Calculated properties

| Formula | Symmetry | Method | Result | experimental value |
|---|---|---|---|---|
| Mg5CuZn | P4/mmm | r²SCAN | theoretical band gap 0.00 eV | - |
| Sc5Mg2Ni2Pd | P4/mbm | r²SCAN | field gradient Vzz (Mg) -0.48 ×10²¹ V/m²; field gradient's asymmetry (Mg) 0.55; quadrupole coupling size (Mg) 2.30 MHz; highest NQR line (Mg) 0.655 MHz; field gradient Vzz (Ni) -5.17 ×10²¹ V/m²; field gradient's asymmetry (Ni) 0.93 | - |
| C13H11F6N4P | P2_1/m | r2SCAN+rVV10 | distance to the next valence band 0.00 eV | - |
| ZnIn2SnO6 | R3 | r²SCAN | bulk over shear modulus 2.67; longitudinal sound speed 5.96 km/s; transverse sound speed 2.98 km/s; mean sound speed 3.34 km/s; Debye temperature 434 K; minimum lattice thermal conductivity 1.3 W/(m K) | - |
| Rb2Sc2In2O7 | P-31m | r2SCAN + spin-orbit coupling | valence spin splitting 0.00 meV; valence spin splitting coefficient α 0.00 eV Å; conduction spin splitting 0.00 meV; conduction spin splitting coefficient α 0.00 eV Å | - |
| SrZnAl | Pnma | r²SCAN | resistivity times mean free path along worst axis 29.6 ×10⁻¹⁶ Ω m² | - |
| Co2TiGe | P63/mmc | r²SCAN | states at the Fermi level 0.37 per eV per atom | - |
| CuMnPdO4 | Imma | HSE | theoretical least direct gap 1.17 eV | - |
| GaTaO4 | I4_1md | r²SCAN | energy of formation -2.65 eV per atom | - |
| Ag6TaNbS8 | P-4m2 | r2SCAN + spin-orbit coupling | valence split off energy 0.072 eV; valence spin splitting 0.00 meV; conduction spin splitting 0.00 meV | - |
| LiScSi2O6 clinopyroxene | C2/c | r²SCAN | electrons per atom (filled shells, Sc 3d) 1.2; band centre from the valence band top (filled shells, Sc 3d) -2.61 eV; electrons per atom (filled shells, Si 3p) 0.9; band centre from the valence band top (filled shells, Si 3p) -4.05 eV; electrons per atom (filled shells, O 2p) 5.1; band centre from the valence band top (filled shells, O 2p) -2.23 eV | - |
| Eu2AlTiO6 | P2_1/c | r²SCAN | site moments (Eu) 6.36 μB | - |
| Ta2B | I4/mcm | r²SCAN | theoretical band gap 0.00 eV | band gap = 0 eV (C16 (Al2Cu type), a metal, no gap) |
| Ti3CoAl3Si2 | P-62m | r²SCAN | volume 14.6 Å³ per atom | - |
| InO(OH) | P2_13 | r²SCAN | electrons per atom (filled shells, In 5s) 0.6; band centre from the valence band top (filled shells, In 5s) -4.53 eV; electrons per atom (filled shells, In 5p) 0.7; band centre from the valence band top (filled shells, In 5p) -2.85 eV; electrons per atom (filled shells, O 2p) 4.9; band centre from the valence band top (filled shells, O 2p) -2.15 eV | - |
| K2AlF5 | P4/mmm | r²SCAN | electron density of states mass 0.65 m_e; effective density of conduction states at 300 K 1.3e+19 per cm³; distance to the next conduction band 2.76 eV; hole mass 8.2 m_e; hole density of states mass 9.6 m_e; effective density of valence states at 300 K 7.5e+20 per cm³ | - |